Calculated properties

| crystal | space group | system | functional | formation enthalpy [eV per atom] | measured |
|---|---|---|---|---|---|
| HgSn2As2 | P-3m1 | - | r2SCAN+rVV10 | 0.0 | - |
| LaMnF6 | C2/c | - | r2SCAN+U | -3.6 | - |
| FeInSn2 | Immm | non-spin-polarized | DFT-r2SCAN | 0.2 | - |
| Ni3Ga2As | Pnma | - | DFT-PBEsol | -0.4 | - |
| Mn3SiO8 | P-3m1 | - | DFT-r2SCAN | -2.1 | - |
| BPO4 | F-43m | - | DFT-HSE06 | -2.3 | - |
| Ga2Sb2Se3 | R3m | - | r2SCAN+D4 | -0.3 | - |
| Cu3VO5 | P21/m | - | r2SCAN+U | -1.3 | - |
| Ba4TiIr2O12 | R-3m | - | DFT-r2SCAN | -2.2 | - |
| Al2C | P-3m1 | - | DFT-r2SCAN | -0.1 | - |
| Na2CrCl4 | P21/c | - | r2SCAN+U | -1.8 | - |
| TiVO4(NO3) | P63mc | - | r2SCAN+rVV10 | -1.8 | - |
| NiPd2 | Immm | - | DFT-PBEsol | 0.0 | - |
| Mo2S5 | P3m1 | - | r2SCAN+rVV10 | -0.8 | - |
| SiAs2Se5 | P-1 | - | r2SCAN+rVV10 | -0.3 | - |
| argutite (GeO2) | - | - | DFT-r2SCAN | -1.8 | formation enthalpy = -138.7 kcal/mol (tetragonal, 298 K) |